According to r2SCAN, CoMg2Y (Cmcm) has a ρλ along the worst axis of 40.7 ×10⁻¹⁶ Ω m².

According to r²SCAN+rVV10, ScBr3 (C2/m) has a Sc 3d orbital occupancy per atom of 1.5, a Br 4p orbital occupancy per atom of 5.4 and a centroid of the occupied Br 4p PDOS (E_VBM = 0) of -1.55 eV.

At the r2SCAN level, NiCrTi2 (Fm-3m) shows a plasma frequency of 3.03 eV, an RMS Fermi velocity of 3.08 ×10⁵ m/s, a ρλ of 18.1 ×10⁻¹⁶ Ω m² and a spin polarisation of the current of 6 %.

At the r2SCAN level, Ga5IrSc6 (Cmmm) shows an elastic modulus c11 of 176 GPa, an elastic modulus c12 of 23.4 GPa, an elastic modulus c13 of 84.2 GPa, an elastic modulus c22 of 179 GPa, an elastic modulus c23 of 78.4 GPa and an elastic modulus c33 of 126 GPa.